Crystal  Symmetry  Case  Theory  Remark  Result
CdAsTe3  C2/m, #12  -  RPBE+D3  doubtful  density of electronic states g(E) within roughly 0.2 eV on either side of the Fermi level 0.182 states/eV per atom
Cs2AgBiBr6  P4/mmm, #123  P4/mmm ordered phase, 67% dissimilar pairs  SevenNet-0+D3(BJ) (machine-learned potential)  -  V/N 36.3 Å^3/atom
BiSbTe3  -  ultrathin sheet, biaxial in-plane strain ε = +0.75%  rSCAN  -  orientationally averaged effective hole mass (harmonic average) 0.577 m_e
HfTa3  Cmmm, #65  -  LAK  -  density of electronic states g(E) within roughly 0.2 eV on either side of the Fermi level 1.326 states/eV per atom
TaSnSe4  P2/m, #10  -  DFT-PBE  doubtful: it includes the strain energy of another functional's geometry  ΔE_f -0.52 eV/atom
Mg14SnSb  Amm2, #38  -2.4% equibiaxial strain in (001)  PET-OMat-S (machine-learned potential)  -  strain energy per atom 6.059 meV per atom; mean in-plane stress (negative in compression) -1.821 GPa
GeSi2C3  P6_3mc, #186  -  DFT-PBE  -  electron effective mass 0.44 m_e
CdI2-type MgI2  P-3m1  -  DFT-HSE06  -  calculated E_gap 4.46 eV
MoWO5  I4mm, #107  lattice parameters set to HfWO5 values  DFT-PBEsol  -  average nearest-neighbor distance ⟨d_NN⟩ 1.916 Å; ⟨d_NN⟩ (Mo site, 5-fold coordination) 1.938 Å
MnNiP  P-62m, #189  -  DFT (LDA)  doubtful: it includes the strain energy of another functional's geometry  ΔE_f -0.58 eV/atom
ordered Si0.5Ge0.5  Imm2, #44  +2% equibiaxial strain in (001)  SevenNet-0 (machine-learned potential)  -  frequency of the lowest Γ-point optical mode (negative values denote imaginary frequencies) 71.39 1/cm
SnGeSi2O8  P1  -  DFT-PBE  -  V/N 17.3 Å^3/atom
Mn2AuZn  P4/mmm, #123  uniaxial [110] strain of -1%  DFT-PBEsol  -  avg. transverse strain ε_T 0.310 %
ZrSi2  Fddd, #70  -  PET-OMat-S (machine-learned potential)  -  relative energy E_rel (reference: Cmcm structure) 94.90 meV per atom
Zr3Cl4F2  -  ultrathin sheet, uniaxial strain ε_yy = +1.5%, y in-plane and ⊥ shortest lattice vector  AM05  -  calculated E_g^dir 1.194 eV
TlInAsI  Fmmm  -  DFT-PBE  -  a 7.467 Å; unit cell dimension b 11.58 Å; cell length c 12.35 Å; ρ_calc 6.481 g/cm^3; average nearest-neighbor distance ⟨d_NN⟩ 2.983 Å